Calculated properties

Measurements on SiC (phase not stated) find an ionisation energy of 6.46 eV (p-type; sum of electron affinity and band gap). We ran r2SCAN on the (001) surface of SiC (Pbca) and found that its ionisation energy is 5.60 eV.